HSE06 predicts that ordered Hf0.5Ti0.5Fe2 [F-43m] (remark: doubtful) has a calculated band-gap energy of 0.00 eV.
PBEsol+DMFT predicts that TiMo4 [R-3m] has a calculated band-gap energy of 0.00 eV.
HISS predicts that InAl5P3Bi3 [P3m1] (with the lattice vectors of InAl5P3Sb3) has a calculated band-gap energy of 0.00 eV.
MS0 gives Ag2PbCl4 [C2/m] (with the lattice vectors of Ag2PbBr4) a calculated band-gap energy of 2.97 eV.